crystal; symmetry; method; remark; heat of formation [eV atom⁻¹]
Sr3Ti2ZrO9; P4/mmm, no. 123; LDA; -; -3.79
NbWMo2S8; Cm, no. 8; r²SCAN; doubtful: it includes the strain energy of another functional's geometry; -1.02
Sn3PbTe4; Pm-3m, no. 221; r²SCAN; doubtful: it includes the strain energy of another functional's geometry; -0.32
Li2PbIn; I4/mmm, no. 139; LDA; doubtful: it includes the strain energy of another functional's geometry; -0.31
Sr2PbTiO6; P4mm; PBE; -; -2.34
Cd2Hg2ZnTe5; R3m, no. 160; PBEsol; -; -0.27
ScCo3B2; P6/mmm, no. 191; LDA; doubtful: it includes the strain energy of another functional's geometry; -0.63
Eu3Pt7B2; R-3m, no. 166; PBE+U; -; -0.80
CdMnSSe; Cm, no. 8; PBEsol; -; -0.47
V2CoNiSi2; R3m; LDA; doubtful: it includes the strain energy of another functional's geometry; -0.51
KLaHfTiO6; F-43m, no. 216; PBEsol; -; -3.21
YAu4Al8; I4/mmm; PBEsol; doubtful: it includes the strain energy of another functional's geometry; -0.37